First-principles data

Formula	Symmetry	System	Functional	Remark	Result
MgBi2F8	C2/m	-	PBEsol	-	calculated Eg^dir 4.968 eV
BeHg2Zn2Te5	R3m	-	PBE0-1/3	-	atomic volume 29.8 Å^3/atom
Tl2BaPtO4	I-4m2	-	PBEsol	-	E_form -1.06 eV atom⁻¹
CaMg2Sb2	P-3m1	ε_biax = +3% in the (0001) plane	GW (G0W0 from PBE)	-	calculated Eg^dir 1.379 eV
TlSe-type InGaSe2	I4/mcm	-	HSE06	-	E_form -0.61 eV atom⁻¹
ScGa2AlN4	Cmmm	-	mBEEF	doubtful	directionally averaged hole effective mass (harmonic mean) 0.663 m0
AlSnS2	R-3m	-	PBEsol	without LO-TO splitting	ω_max(Γ) 427 cm⁻¹
In4GaSb5	Imm2	+2.4% biaxial strain in the (001) plane	PBEsol	-	strain energy 6.803 meV/atom; ⟨σ∥⟩ (tension positive) 1.351 GPa